LiInCr4S8 (F-43m), transition: Curie by r²SCAN fit to orders, Monte Carlo => Curie temperature T_C by total-energy mapping 82 K